| Crystal | Symmetry | Case | Method | Remark | Result |
|---|---|---|---|---|---|
| lutetium niobate | P2/c, No. 13 | holes | HSE06+SOC | - | Seebeck coefficient at 600 K and a carrier concentration of 1e+18 cm⁻³ 712 μV K⁻¹; Seebeck coefficient at 600 K and a carrier concentration of 1e+19 cm⁻³ 514 μV K⁻¹; Seebeck coefficient at 600 K and a carrier concentration of 1e+20 cm⁻³ 321 μV K⁻¹; Seebeck coefficient at 600 K and a carrier concentration of 1e+21 cm⁻³ 166 μV K⁻¹ |
| Ba2AlTe4 | P2_1/m, No. 11 | holes | r²SCAN+SOC | The undoped crystal's own electrons and holes change the coefficient by 10 μV/K or more up to 10²⁰ per cm³ at 300 K, up to 10²¹ at 600 K and up to 10²¹ at 900 K, and the second set's often at heavier doping and lower temperature too. Those values, of which some even have their sign reversed, hang on the overlap, and on giving electrons and holes the same relaxation time. r2SCAN can close a real gap. HSE06 gives these bands no gap | Seebeck coefficient at 600 K and a carrier concentration of 1e+20 cm⁻³ -1 μV K⁻¹; Seebeck coefficient at 600 K and a carrier concentration of 1e+21 cm⁻³ -4 μV K⁻¹ |
| magnesium sulphide | R3m, No. 160 | holes | HSE06+SOC | - | Seebeck coefficient at 600 K and a carrier concentration of 1e+18 cm⁻³ 709 μV K⁻¹; Seebeck coefficient at 600 K and a carrier concentration of 1e+19 cm⁻³ 511 μV K⁻¹; Seebeck coefficient at 600 K and a carrier concentration of 1e+20 cm⁻³ 320 μV K⁻¹; Seebeck coefficient at 600 K and a carrier concentration of 1e+21 cm⁻³ 169 μV K⁻¹ |
| 57R-silicon carbide | - | conduction-band electrons | HSE06+SOC | - | Seebeck coefficient at 600 K and a carrier concentration of 1e+18 cm⁻³ -531 μV K⁻¹; Seebeck coefficient at 600 K and a carrier concentration of 1e+19 cm⁻³ -334 μV K⁻¹; Seebeck coefficient at 600 K and a carrier concentration of 1e+20 cm⁻³ -160 μV K⁻¹; Seebeck coefficient at 600 K and a carrier concentration of 1e+21 cm⁻³ -73 μV K⁻¹ |
| MgNiO3 | R-3, No. 148 | holes | HSE06+SOC | The holes are so heavy that they may hop rather than move in bands, which the calculation assumes | Seebeck coefficient at 600 K and a carrier concentration of 1e+18 cm⁻³ 907 μV K⁻¹; Seebeck coefficient at 600 K and a carrier concentration of 1e+19 cm⁻³ 709 μV K⁻¹; Seebeck coefficient at 600 K and a carrier concentration of 1e+20 cm⁻³ 510 μV K⁻¹; Seebeck coefficient at 600 K and a carrier concentration of 1e+21 cm⁻³ 312 μV K⁻¹ |
| Zn2Al2S5 | P2_1, No. 4 | conduction-band electrons | r²SCAN+SOC | - | Seebeck coefficient at 600 K and a carrier concentration of 1e+21 cm⁻³ -101 μV K⁻¹ |
| BaGaAlS4 | P4/nbm, No. 125 | holes | HSE06+SOC | - | Seebeck coefficient at 600 K and a carrier concentration of 1e+18 cm⁻³ 686 μV K⁻¹; Seebeck coefficient at 600 K and a carrier concentration of 1e+19 cm⁻³ 488 μV K⁻¹; Seebeck coefficient at 600 K and a carrier concentration of 1e+20 cm⁻³ 294 μV K⁻¹; Seebeck coefficient at 600 K and a carrier concentration of 1e+21 cm⁻³ 116 μV K⁻¹ |
| Yb4Mg4Fe3H22 | P-43m | holes | HSE06+SOC | The holes are so heavy that they may hop rather than move in bands, which the calculation assumes | Seebeck coefficient at 600 K and a carrier concentration of 1e+18 cm⁻³ 920 μV K⁻¹ |